Simulation summary

Formula  Symmetry  Case  Functional  Remark  Surface energy per unit area [J/m²]
Ti2VFe(110) slab  P4/mmm, #123  8.3 Å thick film  SevenNet-l3i5 (machine-learned potential)  -  1.71
CaHgI2(11-20) slab  R-3m, #166  11.0 Å thick film  DFT (PBEsol)  -  0.21
Zr2ZnAl(010) slab  Amm2, #38  8.4 Å thick film  DFT (PBEsol)  -  1.86
Co2ZnSn4(10-11) slab  R-3m, #166  10.8 Å thick film  HISS  doubtful: it includes the strain energy of another functional's geometry  1.07
NbRh8  I4/mmm  (110) surface, 11.4 Å film  DFT-LDA  doubtful: it includes the strain energy of another functional's geometry  2.83
SrMg2PtGa  I4mm  (100) surface, 6.6 Å film  SevenNet-0 (machine-learned potential)  -  0.67
Na2SrCoO4(100) slab  I-4, #82  5.7 Å thick film  PET-OMat-S+D3(BJ) (machine-learned potential)  -  0.88
vanadium monosulfide(11-20) slab  P-6m2, #187  10.9 Å thick film  r2SCAN meta-GGA  doubtful  0.93